| crystal | symmetry | case | theory | remark | result |
|---|---|---|---|---|---|
| the gas-phase abstraction HfCl4 + SiCl3 → HfCl3 + SiCl4 | - | - | transition-state theory with Eckart tunneling on r2SCAN-D4//ωB97X-D3(BJ) | not checked against measurements; strong spin-orbit coupling is left out | decadic logarithm of the reaction rate constant in cm³ per molecule per second at 100 °C in the high-pressure limit -19.3; decadic logarithm of the reaction rate constant in cm³ per molecule per second at 200 °C in the high-pressure limit -18.4; decadic logarithm of the reaction rate constant in cm³ per molecule per second at 300 °C in the high-pressure limit -17.7; decadic logarithm of the reaction rate constant in cm³ per molecule per second at 400 °C in the high-pressure limit -17.3 |
| non-crystalline SiO2 with 4.1 surface OH groups per square nanometer | - | methoxo(methyl)bis(methylcyclopentadienyl)hafnium adsorbed on a full inhibitor layer of butylphosphonic acid (bound by BuPO3H2 + OH* → PC4H10O3* + H2O; 3.4 per nm²), 1.45 nm² cell, gas at 10 Pa | transition-state theory on r2SCAN+rVV10 | not checked against measurements; one patch of a glass that a learned potential made; the slab has a lower form; with estimated vibrations | log10 θeq of the intact molecule at 250 °C, neglecting reactions -7.1 |
| hole-induced peroxide defect in amorphous InGaZnO4 (self-trapped holes, net charge +2) | - | on atoms within a few Å of an O site at the top of the valence band, originally bonded to Zn at 1.89 Å, Zn at 1.98 Å, Zn at 2.00 Å, Zn at 2.00 Å | r2SCAN meta-GGA | a learned potential made the glass; not checked against measurements, and a related check on crystals missed; one site in one model; the holes would rather be in the valence band | trap depth Ec − Et (2+/0) 1.34 eV; trap level Et − Ev (2+/0) -0.05 eV |
| Ru(0001) with 1 ML of H in fcc sites | - | N atom (in C8H25N4Ti, which has no bond to the surface; bonded to 2 C and Ti; one of 3 alike) of reacted Ti(NMe2)4 (turned into C8H25N4Ti (with H from the slab, with no bond to the surface)), coverage 0.99 per nm² | r2SCAN on r2SCAN+rVV10 geometries | other products may be lower | ground-state partial charge on N from Bader analysis -1.27 e; max–min spread in initial-state N 1s chemical shifts among like atoms 0.21 eV |
| Al | Fm-3m | H-S pair (interstitial H and S off-centre on a vacant Al site), 108-site supercell | RPBE on rescaled r2SCAN geometries | not checked against measurements; takes r2SCAN's k-mesh correction, which is too large for this functional; may include binding to the vacancy beside S | binding energy Eb in the most energetically favorable arrangement identified (positive values indicate attraction) 0.319 eV |
| pair of neutral S and Ni atoms in vacuum | - | lowest electronic state found, head-on collision, by centre-of-mass energy | scalar-relativistic LDA | not checked against measurements | minimum internuclear distance at a collision energy of 1000 eV 0.4729 angstrom; minimum internuclear distance at a collision energy of 3000 eV 0.3181 angstrom |
| cubic aluminum antimonide | F-43m, No. 216 | Cl_Sb | DD-RSH-CAM | a charge may not be stable; spin-orbit coupling matters here, and is left out | trap level Et − Ev (0/2-) 1.52 eV; trap depth Ec − Et (0/2-) 0.27 eV |
| α-alumina | - | Sb_Al, charge -1, spin 1/2, about C3 symmetry, nucleus: O with 3 Al at 1.81 to 1.92 Å and 1 Sb at 2.08 Å, 2.08 Å from the atom with the most spin, mean of 3 alike | HSE06 hybrid DFT | - | PAW-sphere p spin population of the atom 0.008 electrons |
| the reaction NHNH* → 2 NH* on Ir(211) | - | - | rev-vdW-DF2 | not checked against measurements | reaction energy at infinite separation of the adsorbed species -1.06 eV |
| polar o-HfO2 co-doped with cation-site Ta (3.12%) and anion-site N (1.56%) | - | stress-free, one quasi-random Hf31TaO63N cell | r2SCAN+rVV10 | - | mean atomic charge of Ta from Bader analysis 2.96 e; mean atomic charge of Hf from Bader analysis 2.73 e; mean atomic charge of O from Bader analysis -1.36 e; mean atomic charge of N from Bader analysis -1.66 e |
| gas-phase dissociation Rh(Me-amd)2⁺ → Rh(Me-amd) + Me-amd⁺ (rearranged) | - | Me-amd: N,N'-dimethylacetamidinato | ωB97M-V//ωB97X-D3(BJ) | not checked against measurements; a ground state's spin is unsure; spin-contaminated | D(0 K) 5.58 eV |
| the gas-phase dissociative electron attachment e⁻ + SiFI3 → SiFI2 + I⁻ | - | - | CCSD(T)//ωB97X-D3(BJ) | not checked against measurements | thermodynamic threshold energy at 0 K 0.00 eV |